Simulation summary

1. SiTe (Cm), holes: HSE06 with spin–orbit coupling Seebeck coefficient at 300 K (doping 1e+18 per cm³) 552 μV/K, Seebeck coefficient at 300 K (doping 1e+19 per cm³) 354 μV/K, Seebeck coefficient at 300 K (doping 1e+20 per cm³) 166 μV/K, Seebeck coefficient at 300 K (doping 1e+21 per cm³) 44 μV/K
2. LiHC2O2 (P-1), holes: r²SCAN with spin–orbit coupling Seebeck coefficient at 300 K (doping 1e+18 per cm³) 766 μV/K, Seebeck coefficient at 300 K (doping 1e+19 per cm³) 568 μV/K, Seebeck coefficient at 300 K (doping 1e+20 per cm³) 371 μV/K, Seebeck coefficient at 300 K (doping 1e+21 per cm³) 185 μV/K
3. monoclinic HgZnTe2 (#8), holes: HSE06 with spin–orbit coupling Seebeck coefficient at 300 K (doping 1e+18 per cm³) 377 μV/K, Seebeck coefficient at 300 K (doping 1e+19 per cm³) 206 μV/K, Seebeck coefficient at 300 K (doping 1e+20 per cm³) 90 μV/K, Seebeck coefficient at 300 K (doping 1e+21 per cm³) 28 μV/K
4. trigonal Cu2GaAlO4 (#164), conduction electrons: HSE06 with spin–orbit coupling Seebeck coefficient at 300 K (doping 1e+18 per cm³) -419 μV/K, Seebeck coefficient at 300 K (doping 1e+19 per cm³) -227 μV/K, Seebeck coefficient at 300 K (doping 1e+20 per cm³) -76 μV/K
5. BaBOF3 (P21/c), electrons: HSE06 with spin–orbit coupling Seebeck coefficient at 300 K (doping 1e+18 per cm³) -410 μV/K, Seebeck coefficient at 300 K (doping 1e+19 per cm³) -218 μV/K, Seebeck coefficient at 300 K (doping 1e+20 per cm³) -74 μV/K, Seebeck coefficient at 300 K (doping 1e+21 per cm³) -35 μV/K
6. trigonal MgZnSe2 (#156), holes: HSE06 with spin–orbit coupling Seebeck coefficient at 300 K (doping 1e+18 per cm³) 503 μV/K, Seebeck coefficient at 300 K (doping 1e+19 per cm³) 312 μV/K, Seebeck coefficient at 300 K (doping 1e+20 per cm³) 156 μV/K, Seebeck coefficient at 300 K (doping 1e+21 per cm³) 45 μV/K
7. trigonal Ba3SrGe2O8 (#164), conduction electrons: r²SCAN with spin–orbit coupling Seebeck coefficient at 300 K (doping 1e+18 per cm³) -377 μV/K, Seebeck coefficient at 300 K (doping 1e+19 per cm³) -189 μV/K, Seebeck coefficient at 300 K (doping 1e+20 per cm³) -57 μV/K
8. orthorhombic Ta2Pt3S8 (#55), holes: r²SCAN with spin–orbit coupling (remark: The undoped crystal's own electrons and holes change the coefficient by 10 μV/K or more up to 10¹⁸ per cm³ at 600 K and up to 10¹⁹ at 900 K, and the second set's often at heavier doping and lower temperature too. Those values, of which some even have their sign reversed, hang on the gap, and on giving electrons and holes the same relaxation time. r2SCAN usually makes a gap too narrow. HSE06 gives these bands a gap of 1.15 eV) Seebeck coefficient at 300 K (doping 1e+18 per cm³) 553 μV/K, Seebeck coefficient at 300 K (doping 1e+19 per cm³) 355 μV/K, Seebeck coefficient at 300 K (doping 1e+20 per cm³) 159 μV/K, Seebeck coefficient at 300 K (doping 1e+21 per cm³) 37 μV/K
9. Ag2SnGeS4 (Pmn21), electrons: r²SCAN with spin–orbit coupling Seebeck coefficient at 300 K (doping 1e+18 per cm³) -600 μV/K, Seebeck coefficient at 300 K (doping 1e+19 per cm³) -404 μV/K, Seebeck coefficient at 300 K (doping 1e+20 per cm³) -226 μV/K, Seebeck coefficient at 300 K (doping 1e+21 per cm³) -90 μV/K
10. hexagonal LaMgGa (#189), holes: r²SCAN with spin–orbit coupling (remark: The undoped crystal's own electrons and holes change the coefficient by 10 μV/K or more up to 10²⁰ per cm³ at 300 K, up to 10²¹ at 600 K and up to 10²¹ at 900 K, and the second set's often at heavier doping and lower temperature too. Those values, of which some even have their sign reversed, hang on the overlap, and on giving electrons and holes the same relaxation time. r2SCAN can close a real gap. HSE06 gives these bands no gap) Seebeck coefficient at 300 K (doping 1e+18 per cm³) -25 μV/K, Seebeck coefficient at 300 K (doping 1e+19 per cm³) -24 μV/K, Seebeck coefficient at 300 K (doping 1e+20 per cm³) -12 μV/K, Seebeck coefficient at 300 K (doping 1e+21 per cm³) 44 μV/K
11. B2 LiAg, conduction electrons: HSE06 with spin–orbit coupling Seebeck coefficient at 300 K (doping 1e+18 per cm³) -2 μV/K, Seebeck coefficient at 300 K (doping 1e+19 per cm³) -2 μV/K, Seebeck coefficient at 300 K (doping 1e+20 per cm³) -2 μV/K, Seebeck coefficient at 300 K (doping 1e+21 per cm³) -3 μV/K
12. 6R-lead diiodide, holes: HSE06 with spin–orbit coupling Seebeck coefficient at 300 K (doping 1e+18 per cm³) 446 μV/K, Seebeck coefficient at 300 K (doping 1e+19 per cm³) 254 μV/K, Seebeck coefficient at 300 K (doping 1e+20 per cm³) 110 μV/K, Seebeck coefficient at 300 K (doping 1e+21 per cm³) 103 μV/K